{"compound": "Cu₂InSn", "space_group": "#59", "system": "(100) surface plane, 8.1 Å film", "method": "HSE12s", "remark": "doubtful: it includes the strain energy of another functional's geometry", "surface energy [J/m2]": 0.83}
{"compound": "Cd3Hg4ZnS8", "space_group": "Pm", "system": "Ga substituting for Cd (site 3 of 3), 1 in 6", "method": "DFT (r2SCAN)", "lattice constant a [Å]": 6.704, "lattice constant b [Å]": 4.116, "lattice constant c [Å]": 14.40, "mean distance from the doped site to its 4 nearest neighbours [Å]": 2.350, "change in volume per atom [%]": -0.246}
{"compound": "WMo3C4", "space_group": "Pmn21", "system": "neutral C vacancy (next to 4 Mo and 2 W), 32-atom cell, from the pure elements", "method": "DFT (PBEsol)", "formation energy [eV]": 2.59}
{"compound": "Cl₂NbSe₂", "space_group": "#2", "system": "atomically thin sheet, 1 layer", "method": "TASK", "electron effective mass [m_e]": 1.29}
{"compound": "Ir₃NbY₂", "space_group": "#194", "system": "Ta substituting for Y (Ta(Y)), 1 in 12", "method": "TM", "remark": "doubtful: it includes the strain energy of another functional's geometry", "substitution energy [eV]": 1.62}
{"compound": "As₂Ba₅", "space_group": "#2", "system": "neutral Ba-site vacancy (V(Ba)) (3-fold site), 28-atom cell, As-rich", "method": "vdW-DF3-opt2", "remark": "doubtful: it includes the strain energy of another functional's geometry", "formation energy [eV]": 0.05}
{"compound": "BrCoTe", "space_group": "#12", "method": "r²SCAN+rVV10", "volume [Å³/atom]": 23.2}
{"compound": "Ba₅Mg", "space_group": "#12", "system": "(100) surface plane, 6.8 Å film", "method": "DFT (PBEsol)", "surface energy [J/m2]": 0.36}